At the RPBE//rev-vdW-DF2 level, adsorbed CHOH on Ru(0001) bearing 0.6 preadsorbed 4-isopropyltoluene (p-cymene) molecules per nm² (1.59 nm² cell, cymene: p-cymene) (remark: the same calculation in rev-vdW-DF2 missed its lab check on clean surfaces; an adsorbed state may be short-lived; the clean surface's cell may differ in width) shows a change in adsorption energy relative to the clean surface (positive = weaker binding) of 0.17 eV.
At the r2SCAN level, the (Ag$_{\mathrm{Cd}}$–H$_{\mathrm{i}}$) defect complex in zinc blende cadmium telluride (F-43m, No. 216) (charge 0, C3v symmetry, local vibrational mode: the 2nd highest of 2, a bend or wag of H across its bonds to Te and Ag, 2-fold degenerate) shows a proportion of the vibrational mode's kinetic energy localised on the hydrogen of the defect of 0.98.
According to r2SCAN, an In atom (bonded to 6 O; 2.71 Å from the defect) at interstitial H (charge +1; as a hydroxyl; nearest metals Ga at 2.5 Å, In at 2.7 Å, Zn at 2.8 Å, Ga at 3.1 Å and In at 3.1 Å) in amorphous In-Ga-Zn-O (In:Ga:Zn = 3:2:1) (remark: such values missed their lab check, which had only other elements; a learned potential made the glass; includes a lasting rearrangement of the glass) has a ¹¹⁵In nuclear quadrupole coupling constant (C_Q) of -199 MHz and an EFG asymmetry parameter η of 0.63.
At the r2SCAN level, Gd$_{\mathrm{Ce}}$ in fluorite ceria shows a number of unpaired electrons outside 4f shells in charge state +2 of 1, a number of unpaired electrons outside 4f shells in charge state +1 of 0.0 and a number of unpaired electrons outside 4f shells in charge state -1 of 0.0.
According to HSE06-D3(BJ)//r2SCAN+rVV10, the reaction In* + F* + CH3COOH(g) → In(CH3COO)* + HF(g) at a top In atom (originally bonded to 3 O and 3 F) on fluorinated bixbyite In2O3(111), with 3.4 F per nm² (1.78 nm² cell) (remark: not checked against measurements; a state may be metastable) has an energy of reaction for ligand uptake of -0.26 eV.
According to ωB97X-D3(BJ), the product complex of the gas-phase ligand exchange SnCl2 + Al(C2H5)3 → Sn(C2H5)Cl + Al(C2H5)2Cl (singlet) has a ΔS with respect to the free reactants at 298 K and 1 bar of -177.2 J/(mol K), an internuclear distance R(Cl–Al) of the additional bond between the two reactant fragments of 2.30 Å, a Mayer bond order of the additional Cl–Al bond between the two reactants of 0.63 and a Hirshfeld charge of the first reactant fragment of 0.10 e.
According to transition-state theory on HSE06-D3(BJ)//r2SCAN+rVV10, the reaction O-H* + HfCp(NMe2)3 → O-Hf(C5H5)(NMe2)2* + HNMe2 (first ligand exchange) on hydroxylated hexagonal La2O3(0001), with 10.0 OH per nm² (1.20 nm² cell) (remark: r2SCAN+rVV10 missed its lab check on barriers) has a base-10 log of the elementary-step rate constant, in s⁻¹, from the adsorbed initial state at 100 °C of 10.4, a base-10 log of the elementary-step rate constant, in s⁻¹, from the adsorbed initial state at 200 °C of 11.0, a base-10 log of the elementary-step rate constant, in s⁻¹, from the adsorbed initial state at 300 °C of 11.4 and a base-10 log of the elementary-step rate constant, in s⁻¹, from the adsorbed initial state at 400 °C of 11.7.
According to PBEsol ΔSCF on r2SCAN+rVV10 geometries, an N atom (in C2H6N; bonded to 2 C, and to In of the surface) of the adsorbed product of the step SiMe3(NMe2) → SiMe3* + NMe2* on bare InAs(110) (coverage 0.64 per nm²) (remark: its lab check passed, but had no case like this; the product may have lower forms) has a N 1s BE (vs. E$_{vac}$ of the adsorbate-free surface, one-point calibration to experiment) of 401.76 eV.
According to r2SCAN + T-matrix and Boltzmann transport, Mg$_{\mathrm{i}}$ in argutite (germanium dioxide) (charge state +2, free-carrier scattering neglected, directionally averaged) (remark: this method missed its lab check on dopants that give free carriers; the defect's scattering is probably a little low) has a κ$_{ph}$ (T = 300 K, n$_{def}$ = 1 × 10¹⁷ cm⁻³) of 53.5 W/m-K, a lattice thermal conductivity κ$_L$ (300 K, 1e18 defects/cm³) of 53.0 W/m-K, a lattice thermal conductivity (LTC) with 1 × 10^19 defects/cm^3 at room temperature of 49.2 W/m-K, a 300 K lattice thermal conductivity at a defect density of 1E20 cm-3 of 33.8 W/m-K and a κ$_L$ at room temperature with 1 × 10²¹ defects/cm³ of 14.6 W/m-K.
At the HSE06 level, Cu substituting for B in cubic BN (spin-1/2 center with charge -1, near-Cs symmetry) shows a total boron spin population of 0.01 electrons, a total copper spin population of 0.62 electrons and a total nitrogen spin population of 0.37 electrons.
At the r2SCAN ΔSCF on r2SCAN+rVV10 geometries level, a surface Ga atom (bonded to 3 N, and to O of the adsorbate; level with the adsorbate-free surface's top heavy atom) beside intact adsorbed acetylacetone (enol) on bare, unpassivated (10-10) GaN (coverage = 1.01/nm2) (remark: its lab check passed, but had no case like this; its calibration, in a metal, may not carry over; at best metastable, as a reacted form is lower) shows a Ga 2p3/2 BE (vs. E$_{vac}$ of the adsorbate-free surface, one-point calibration to experiment) of 1121.85 eV.
At the rev-vdW-DF2 level, an ordered monolayer of the sulfonic acid C6H6O3S (R-SO3H → RSO3* + H*, R = phenyl, H* on a surface anion) on unpassivated (110) face of rutile-structured TiO$_2$ (molecular coverage 2.61 nm⁻², 1 per periodic cell) (remark: this kind of calculation missed its lab check; sensitive to the slab's thickness; such changes were mostly too negative) shows a surface-dipole contribution to the work function change on coating (vacuum-level step, no band bending) of -1.19 eV.
According to HSE06, an In vacancy near the interface of Al2O3 on cation-terminated In0.5Ga0.5As(001) (0.3 Å into the In0.5Ga0.5As from interface 2, the lower cation-terminated (001) face of In0.5Ga0.5As against Al2O3, at a site bonded to 2 As + 3 O) (remark: one site in one model; one charge is only metastable; the defect moves or rebonds away from this site; includes a wider rearrangement of the stack; not converged with the cell's size; this method missed its lab check) has a Fermi level position above the In$_{0.5}$Ga$_{0.5}$As VBM where the stable charge state changes between +2 and +1 of -0.66 eV, a (+2/+1) charge transition level below the CBM of In$_{0.5}$Ga$_{0.5}$As of 1.18 eV, a Fermi level above the amorphous Al$_2$O$_3$ VBM at which charge states +2 and +1 have equal formation energy of 1.27 eV, an energy from the +2/+1 transition level up to the amorphous Al$_2$O$_3$ CBM of 4.17 eV, a Fermi level position above the In$_{0.5}$Ga$_{0.5}$As VBM where the stable charge state changes between +1 and 0 of 0.82 eV and a (+1/0) charge transition level below the CBM of In$_{0.5}$Ga$_{0.5}$As of -0.30 eV.
According to HSE06 on r2SCAN geometries, an O atom (bonded to 3 In and 1 Ga; 2.68 Å from the defect) at interstitial H (charge -1; as H on metal; nearest metals In at 1.8 Å, In at 1.8 Å, Ga at 3.0 Å, Ga at 3.1 Å and In at 3.3 Å) in amorphous In-Ga oxide (In:Ga = 2:1) (remark: such values missed their lab check; a learned potential made the glass; usually not the lowest form at this charge) has a NQCC C_Q for ¹⁷O of -2.47 MHz.
According to HSE06, Na on Mg's site next to a vacancy of O in MgO (Fm-3m) (charge 0, spin 1/2, about C4v symmetry, nucleus: O with 6 Mg at 2.09 to 2.13 Å, 2.09 Å from the atom with the most spin, mean of 4 alike) has a principal component of A(¹⁷O) with the smallest absolute value of -14.5 MHz, a principal component of A(¹⁷O) with the second-largest magnitude of -14.5 MHz, an oxygen-17 hyperfine interaction tensor eigenvalue farthest from zero of -24.4 MHz and an A$_{iso}$^core(¹⁷O) of 2.33 MHz.
At the r2SCAN-D4//ωB97X-D3(BJ) level, the homogeneous gas reaction SiCl(CH$_3$)$_3$ + GeH$_2$ → CH$_3$Si(CH$_3$)$_2$GeH$_2$Cl (bond insertion) shows an enthalpy of reaction at 298 K of -149.7 kJ/mol.
At the r2SCAN level, phosphorus at the asymmetric Σ9 (111)/(-1-15)[1-10] tilt boundary in face-centered cubic copper (Cu substitutional site, 1.5 Å off the boundary plane, 1 solute/1.00 nm²) (remark: this method missed its lab check) shows a segregation energy relative to a substitutional site in bulk Cu (negative = favorable segregation) of -0.33 eV.
At the harmonic transition-state theory on r2SCAN+rVV10//rev-vdW-DF2 level, CH$_3$O* → CH$_3$* + O*, Al/Cu-terminated η2-CuAl(001), axes b < c < a (remark: the same calculation in rev-vdW-DF2 missed its lab check on barriers) shows a log10(k$_f$/s⁻¹) at 200 °C of -1.3, a log10(k$_f$/s⁻¹) at 300 °C of 1.5, a log10(k$_f$/s⁻¹) at 400 °C of 3.5 and a log10 of the reverse reaction rate per site in s⁻¹ at unit coverages and 300 °C of -7.1.
At the r2SCAN level, F-43m BP containing 6.7×10²⁰ cm⁻³ of C_B defects (1.56% of B sites) (periodic neutral impurities, r2SCAN lattice of the undoped host, spin-orbit coupling neglected) (remark: the same calculation in HSE06 missed its lab check) shows a theoretical bandgap shift upon doping, measured between the host-like band edges of -0.061 eV.
According to r2SCAN+rVV10//rev-vdW-DF2, the reaction Co(CH2CHCH2)(CO)3(g) + 3 HCOOH(g) → Co(s) + 9 CO(g) + 11/2 H2(g) (remark: this method missed its lab check, putting depositions too far uphill) has a reaction energy without zero-point or thermal corrections of 10.45 eV, a reaction Gibbs energy at 200 °C with all gaseous species at partial pressures of 1 bar of 2.04 eV, a reaction Gibbs energy at 300 °C with all gaseous species at partial pressures of 1 bar of 0.61 eV and a reaction Gibbs energy at 400 °C with all gaseous species at partial pressures of 1 bar of -0.83 eV.
At the binary-encounter-Bethe (BEB) theory on G0W0 levels//ωB97X-D3(BJ) level, gaseous SnBrI3 (name: bromotriiodotin) (remark: not checked against measurements) shows an electron energy at the ionization cross section maximum of 54 eV.
According to r2SCAN, the (Ba$_{\mathrm{Hf}}$–S$_{\mathrm{O}}$) defect complex in baddeleyite-type hafnium oxide (O site (3 × Hf, 2.04–2.14 Å), q = 0) has a Bader charge of one O atom 2.5 Å from the defect center of -1.35 e, a Bader charge of one O atom 2.6 Å from the defect center of -1.28 e, a Bader charge of one Hf atom 2.7 Å from the defect center of 2.59 e, an average Bader charge of 2 O atoms 2.8 Å from the defect center of -1.32 e, a Bader charge of one Hf atom 2.9 Å from the defect center of 2.52 e and a Bader charge of one O atom 2.9 Å from the defect center of -1.23 e.
According to harmonic transition-state theory on RPBE//rev-vdW-DF2, the reaction Ir(Me-amd)(CO)2* → Ir(CO)2* + Me-amd* on Ir(111) precovered with 1.9 Me-amd per nm² (1.61 nm² cell, Me-amd: N,N'-dimethylacetamidinate) (remark: DFT didn't follow the whole path; may be too fast, as any rise to the separated fragments isn't counted) has a log10(reaction probability per collision from the gas) at 300 °C, site blocking by the layer ignored of -13.0.
According to r2SCAN, an O atom (bonded to 3 Ga; 3.97 Å from the defect) at two interstitial H from a split H2 (charge 0; as one H on metal and a hydroxyl; the metals nearest to either H are Ga at 1.6 Å, Ga at 2.4 Å, Ga at 2.5 Å, Zn at 2.8 Å and Ga at 3.0 Å) in amorphous GaZnO_x (Ga/Zn = 5/1) (remark: not checked against measurements; a learned potential made the glass; with the core hole its sign may differ) has an initial-state contribution to the O 1s binding energy shift from the average over O atoms in the defect-free film of -0.06 eV and an O 1s binding energy shift in the initial-state approximation, relative to the same atom without the defect of -0.07 eV.